LiZrIrSn (F-43m), temperature: 300, doping: 20 by scattering in proportion to the density of states in r2SCAN → thermoelectric power for 10²⁰ electrons/cm³ at 300 K assuming a relaxation time inversely proportional to the density of states -152 μV/K, p-type Seebeck coefficient S (10²⁰ cm⁻³, 300 K, DOS-proportional scattering) 200 μV/K
AlCuK2P2 (P42/m, #84), temperature: 300, doping: 20 by scattering in proportion to the density of states in r2SCAN → thermoelectric power for 10²⁰ electrons/cm³ at 300 K assuming a relaxation time inversely proportional to the density of states -83 μV/K, p-type Seebeck coefficient S (10²⁰ cm⁻³, 300 K, DOS-proportional scattering) 103 μV/K
NiCs2As2 (Cmcm, #63), temperature: 300, doping: 20 by scattering in proportion to the density of states in r2SCAN with spin-orbit coupling → thermoelectric power for 10²⁰ electrons/cm³ at 300 K assuming a relaxation time inversely proportional to the density of states -138 μV/K, p-type Seebeck coefficient S (10²⁰ cm⁻³, 300 K, DOS-proportional scattering) 302 μV/K
Sn3PbSrCs2 (P21/m, #11), temperature: 300, doping: 20 by scattering in proportion to the density of states in r2SCAN with spin-orbit coupling → thermoelectric power for 10²⁰ electrons/cm³ at 300 K assuming a relaxation time inversely proportional to the density of states -124 μV/K, p-type Seebeck coefficient S (10²⁰ cm⁻³, 300 K, DOS-proportional scattering) 144 μV/K
TlAgSe (P4/nmm), temperature: 300, doping: 20 by scattering in proportion to the density of states in r2SCAN with spin-orbit coupling → thermoelectric power for 10²⁰ electrons/cm³ at 300 K assuming a relaxation time inversely proportional to the density of states -15 μV/K, p-type Seebeck coefficient S (10²⁰ cm⁻³, 300 K, DOS-proportional scattering) 226 μV/K
SnSr2 (Fm-3m, #225), temperature: 300, doping: 20 by scattering in proportion to the density of states in r2SCAN with spin-orbit coupling → thermoelectric power for 10²⁰ electrons/cm³ at 300 K assuming a relaxation time inversely proportional to the density of states -96 μV/K, p-type Seebeck coefficient S (10²⁰ cm⁻³, 300 K, DOS-proportional scattering) 123 μV/K
Cu2ZnTiS4 (I-4), temperature: 300, doping: 20 by scattering in proportion to the density of states in r2SCAN with spin-orbit coupling → thermoelectric power for 10²⁰ electrons/cm³ at 300 K assuming a relaxation time inversely proportional to the density of states -71 μV/K, p-type Seebeck coefficient S (10²⁰ cm⁻³, 300 K, DOS-proportional scattering) 192 μV/K